DFT results

[optB88-vdW//r²SCAN+rVV10] bare W(110), (cyclopentadienyl)tris(dimethylamido)hafnium adsorbed on a full inhibitor layer of ethanol (bound by EtOH → C2H5O* + ½ H2; 6.7 per nm²), less one molecule per cell,, 1.48 nm² cell (remark: not checked against measurements; its electronic state is in doubt; the reference layer relaxed to a lower form): molecular adsorption energy (negative if bound) = -0.99 eV
[PBE0-D3(BJ)//ωB97X-D3(BJ)] cleavage of the RhI(CO)₂–CO bond in gas-phase RhI(CO)₃ (remark: not checked against measurements): ΔE_diss(0 K) = 1.52 eV
[PBE0-D3(BJ)//ωB97X-D3(BJ)] gas-phase dissociative ionization e⁻ + HfF4(NCMe) → HfF4 + MeCN⁺ + 2 e⁻, NCMe: acetonitrile (remark: not checked against measurements): thermochemical onset at 0 K = 12.56 eV
[r²SCAN] amorphous mixed oxide of indium, gallium and zinc in the atomic proportions 3:2:1, O atom (bonded to 1 In, 1 Ga and 1 Zn; to 2 In, 1 Ga and 1 Zn without the defect; 2.04 Å from the defect) at an O vacancy (charge +2; the missing O was bonded to 3 In and 1 Ga; nearest metals Ga at 2.1 Å, In at 2.3 Å, In at 2.4 Å, In at 2.8 Å and Zn at 2.9 Å) (remark: not checked against measurements; a learned potential made the glass; includes a lasting rearrangement of the glass; without the cell's charged background, about 0.2 eV higher per unit of positive charge; with the core hole its sign may differ): O 1s binding energy shift without final-state effects, relative to the O average in the defect-free film = -0.31 eV, initial-state contribution to the O 1s binding energy shift, referenced to the same atom with no defect present = 0.07 eV
[HISS] an O vacancy in amorphous In-Zn oxide (In:Zn = 1:2), mean over sites (remark: a learned potential made the glass; leaves out levels buried in the valence band, so may be too shallow; some of its traps are shallow in r2SCAN, and may ionise in a larger cell): occupied KS defect level relative to the CBM, charge state 0 = -1.49 eV
[optB88-vdW//r²SCAN+rVV10] a-SiO₂ with an OH site density of 4.1 sites/nm², reaction [C4H12NSi]* + Ru(PhEt)(Et-chd) → [C4H12NSi]Ru(PhEt)* + Et-chd (Ru(PhEt)(Et-chd) = (1-ethyl-1,4-cyclohexadiene)(ethylbenzene)ruthenium) at a full inhibitor layer of bis(dimethylamino)dimethylsilane (bound by SiMe2(NMe2)2 + H* → SiC4H12N* + C2H7N; 2.1 per nm²), supercell area of 1.45 nm² (remark: not checked against measurements; one patch of a glass that a learned potential made; the separated products may be too high; the slab has a lower form): overall reaction energy, separated reactants to separated products = 1.95 eV
[LAK on r²SCAN geometries] amorphous In-Ga-Zn oxide (In:Ga:Zn = 4:1:1), O atom (bonded to 2 In and 1 Ga; 3.06 Å from the defect) at an O vacancy holding one H (charge -1; as H on metal; the missing O was bonded to 4 In; nearest metals Ga at 1.7 Å, In at 1.7 Å, In at 1.8 Å, In at 3.2 Å and Zn at 3.6 Å) (remark: such values missed their lab check; a learned potential made the glass; it may ionize in a larger cell; metals trap two of the electrons, and in HSE06 such forms are almost never as stable as charge +1; the sign means little, as η is near 1): oxygen-17 quadrupolar coupling C_Q = -3.21 MHz
[r²SCAN-D4//ωB97X-D3(BJ)] the gas-phase dissociative ionization e⁻ + Co(NMe2) → Co + NMe2⁺ + 2 e⁻ (remark: not checked against measurements; a ground state's spin is unsure; the ion is taken intact, though it has a lower isomer): thermochemical onset at 0 K = 10.89 eV
[HSE06 (partly with r²SCAN force constants) + T-matrix and Boltzmann transport] 4H-SiC (space group P6₃mc, hexagonal), Li atom occupying a C lattice site, 4H phase, Li displaced from the quasi-cubic C site into an interstitial-vacancy-like geometry, +3 charge state, without phonon-electron scattering, isotropic average (remark: the same calculation in r2SCAN missed its lab check on dopants that give free carriers; the defect's scattering is probably a little low; from a small supercell, whose images affect the defect strongly): defect density required to reduce the lattice thermal conductivity by 10% at 300 K = 2.3e+18 cm⁻³, defect density required to reduce the lattice thermal conductivity by 50% at 300 K = 4.3e+19 cm⁻³
[ωB97M-V/SMD//B3LYP-D4] second transition state in the aqueous cleavage of the Si-H bond of SiH(SiH3)2-H (a cluster model of silicon) by water, 4 further explicit waters, in pure water, associative path; at this point: Si-H breaks and 2 H transfers: Si–H(leaving group) Wiberg bond index = 0.53, IAO-derived charge of the silicon center = 0.50 e, q_IAO(leaving H) = -0.32 e
[r²SCAN] o-HfO₂ (Pca2₁, polar), (111) thin film under 0% epitaxial strain, equal biaxial, single-domain, Cartesian 1 along the longest lattice vector, 3 along +P with fluorite as the zero of polarization (remark: not checked against measurements): elastic modulus C44 = 98 GPa, elastic modulus C55 = 94 GPa, elastic modulus C66 = 138 GPa
[r²SCAN] polar orthorhombic (Pca21) HfO2 with Ba on 3.12% of the cation sites and Nb on 6.25% of the cation sites, stress-free, one quasi-random Hf29Nb2BaO64 cell (remark: not checked against measurements): a-axis lattice constant = 5.269 Å, b-axis lattice constant = 5.050 Å, lattice constant c = 5.082 Å
[HSE06] β-Si3N4 (space group P63/m), vacancy of Si next to interstitial O, charge +3, spin 1/2, about C1 symmetry, nucleus: Si with 4 N at 1.71 to 1.77 Å, 2.68 Å from the atom with the most spin: net unpaired spin inside the atomic Voronoi polyhedron = 0.018 electrons, net s-electron spin within the atom's projector augmented-wave sphere = 0.004 electrons, p contribution to the site's PAW-sphere spin magnetisation = 0.009 electrons, d-projected spin magnetization within the atom's PAW sphere = 0.004 electrons
[PBEsol ΔSCF on r²SCAN+rVV10 geometries] (110) surface of molybdenum with a 2×1 superstructure of oxygen in threefold hollows at half-monolayer coverage, surface Mo atom (bonded to O and 10 Mo, and to C and Ru of the adsorbate; 1.2 Å below the adsorbate-free surface's top heavy atom; one of 2 alike) beside reacted tricarbonyl(2,3-dimethylbutadiene)ruthenium (split into C8H10O2Ru (on Mo and O) and CO (on Mo)), adsorbed at an areal density of 0.89/nm² (remark: its lab check passed, but had no case like this; other products may be lower): Fermi-referenced Mo 3d5/2 XPS binding energy calibrated to a single measured peak = 227.88 eV, Mo 3d5/2 binding energy shift relative to the substrate peak = -0.01 eV
[HSE06] zinc-blende InAs (space group F-43m), Fe on In's site (remark: spin-orbit coupling matters here, and is left out; less sure for a partly filled d or f shell; this method missed its lab check): acceptor ionization energy (0/1-) = 0.29 eV, acceptor level (0/1-) below Ec = 0.13 eV
[r²SCAN+rVV10] Hf₀.₅Zr₀.₅O₂ with the monoclinic P21/c structure and dual cation substitution by Ba (6.25%) and Ta (12.5%), stress-free, Hf₁₃Zr₁₃Ta₄Ba₂O₆₄ SQS supercell, one configuration (remark: the monoclinic phase is strongly distorted): β angle = 98.3 degrees, volume per cation site = 35.88 Å3
[r²SCAN+rVV10] hydroxylated α-Al2O3(0001), with 15.3 bridging OH per nm², reaction OH* + EtSH → SEt* + H2O (surface group's replacement), 1.37 nm² cell (remark: the product isn't quite the equation's): zero-point correction to ΔE_rxn, from the separated reactants to the separated products = -0.05 eV
[r²SCAN] Ga-doped, O-deficient tetragonal ZrO₂ (P42/nmc) with Ga on 6.25% of cation sites and compensating vacancies on 1.56% of O sites, coherent with the (111) plane of the polar phase at +3% biaxial strain, in its own most stable orientation, one SQS supercell (Zr₃₀Ga₂O₆₃) (remark: not checked against measurements; the tetragonal cell is distorted, and is tetragonal only on average): direction-averaged optical permittivity = 4.91
[r²SCAN+rVV10] hydrogen-passivated Si(100)-2×1 surface with one hydrogen atom on each dimer atom, etch step (*Si)2(*SiH)SnF + HF(g) → (*Si)2SnF2 + *SiH2 (HF breaking the Sn-Si dimer bond; Sn in place of the reacting Si atom), in-plane cell area of 1.18 nm²: vibrational zero-point correction to ΔE‡ with respect to the pre-reaction adsorption complex = -0.13 eV, zero-point vibrational energy (ZPVE) contribution to the transition state energy relative to isolated reactants = -0.05 eV, ZPE(adsorbed reactant state) − ZPE(separated reactants) = 0.08 eV, change in zero-point energy from the separated reactants to the product = 0.01 eV
[HSE06-D3//r²SCAN+rVV10] Ti(OMe)4 adsorbed on hydroxylated monoclinic ZrO2(-111), with 4.5 bridging OH per nm², coverage 0.75 per nm², intact (remark: not checked against measurements; counts from the monomer, though the vapour can be largely dimers; a bond of the surface opens): energy of adsorption, negative when adsorption is favorable = -3.75 eV
[r²SCAN with semicore states] amorphous In-Ga oxide (In:Ga = 3:1), In atom (bonded to 6 O at 2.13 to 2.26 Å), defect-free, quenched sample 2 (remark: such values missed their lab check, which had only other elements; a learned potential made the glass): ¹¹⁵In C_Q = -188 MHz
[ωB97M(2)//ωB97M-V] the gas-phase reaction AlMeCl2 + H2O → AlMeCl(OH) + HCl (remark: not checked against measurements; the saddle lies below the separated products; the reactants first form a complex; the barrier from the reactants' complex may be much higher): one-step enthalpic barrier at 298 K, measured from the isolated reactants = -8.4 kJ mol⁻¹
[PBEsol] La occupying one Hf lattice site in an orthorhombic-phase Hf₀.₅Zr₀.₅O₂ stack with TiN(111) top and bottom electrodes and excess O at an areal density of 5.6 nm⁻², site 2.8 Å from the electrode's outer plane (interface 1), 7 O neighbours, 6.3×10¹³ /cm² (remark: one site in one model): number of electrons transferred from the defect to the electrode (Bader) = -0.35, net atomic charge of La from Bader analysis = 1.92 e
[HSE06] interstitial hydrogen near the interface between amorphous HfO₂ and the underlying amorphous InGaZnO₄, 0.3 Å inside a-HfO₂ from interface 1, coordinated by 1 O (q = +1) or by 1 In and 1 Zn (q = -1) (remark: one site in one model; a metastable level; its depth differs with its charge; this method missed its lab check; includes rebonding): E − EV of amorphous InGaZnO₄ for the vertical -1 → 0 transition = 0.47 eV, relaxation energy after the vertical transition from charge -1 to 0 = 0.60 eV, ΔQ (0/-1) = 18.6 amu^½ Å